DFT results

Task: estimate the r2SCAN meta-GGA result for selenium at the sulfur position (site 1 of 4) in WSnS2Te2 (P1, no. 1) (sublattice concentration 1/8).
Answer: density of states within about 0.4 eV of the Fermi level 0.303 states/eV per atom

Q: What does r2SCAN meta-GGA give for the (001) surface of B19 VPt (Pmma, no. 51) (9.5 Å thick layer)?
A: The mean distance to the nearest neighbour is 2.645 Å, the distance between the film's outermost nuclei is 7.708 Å and the shortest distance between two atoms is 2.629 Å.

Task: estimate the r2SCAN meta-GGA result for Mg3HgTe2Se2 (Cmm2).
Answer: shear modulus (Hill average) 15.00 GPa, Young's modulus (Hill average) 40.28 GPa, energy of mixing from Mg3HgTe4 and Mg3HgSe4 in the P-43m structure 15.47 meV/atom, Poisson's ratio (Hill average) 0.343, longitudinal speed of sound in a polycrystal 3.657 km/s and transverse speed of sound in a polycrystal 1.789 km/s

Q: What does HSE06+D3(BJ) give for a sheet of NbWSSe3 (Pmn21) (1 layer) (remark: doubtful)?
A: The work function is 5.68 eV.

Task: estimate the HSE06 hybrid DFT result for a neutral Pd-on-In antisite in Mg3Rh2PdIn3 (P-62m) (27-atom cell).
Answer: density of states within about 0.4 eV of the Fermi level 0.363 states/eV per atom

Task: estimate the DFT-LDA result for the (100) surface of K2AgVSe4 (Fddd) (7.3 Å film) (remark: doubtful: it includes the strain energy of another functional's geometry).
Answer: surface energy 0.94 J/m2

Task: estimate the SOGGA result for the (11-20) surface of ordered BaS0.25Se0.75 (R-3m, no. 166) (9.2 Å thick layer).
Answer: ionization energy 3.93 eV

Q: What does HSE12s give for In8N7As (Pm, no. 6)?
A: The density of states within about 0.4 eV of the Fermi level is 0.043 states/eV per atom.

Task: estimate the r2SCAN meta-GGA result for LaFe2AsN (Cmcm, no. 63).
Answer: energy of formation -0.56 eV/atom

Q: What does DFT (PBEsol) give for a neutral N vacancy (next to 4 Hf and 2 Sc) in Sc3Hf5N8 (R-3m) (32-atom cell)?
A: The density of states within about 0.4 eV of the Fermi level is 0.243 states/eV per atom.

Q: What does DFT (PBEsol) give for magnesium at the niobium position in A15 Nb3Ge (dopant: Mg, 8.33%)?
A: The density of states within about 0.4 eV of the Fermi level is 0.829 states/eV per atom.

Task: estimate the r2SCAN meta-GGA result for the neutral oxygen interstitial in Sc2Se3 (P-31c, no. 163) (40 atoms/cell).
Answer: largest shift of a host atom 1.537 Å

Q: What does DFT (PBEsol) give for neutral antisite aluminum on the molybdenum sublattice (8-fold site) in TaWMo4Al2 (R-3m, no. 166) (32 atoms/cell)?
A: The density of states within about 0.4 eV of the Fermi level is 0.872 states/eV per atom.

Task: estimate the AM05 result for ScHfAl4 (F-43m, no. 216).
Answer: density of states within about 0.4 eV of the Fermi level 0.408 states/eV per atom

Task: estimate the optPBE-vdW result for palladium at the silver position in Au5AgGa2 (I4/mcm, no. 140) (sublattice concentration 1/4).
Answer: density of states within about 0.4 eV of the Fermi level 0.274 states/eV per atom

Task: estimate the HSE06 hybrid DFT result for Rh5Sn (Cmmm, no. 65) (remark: doubtful: it includes the strain energy of another functional's geometry).
Answer: energy of formation -0.25 eV/atom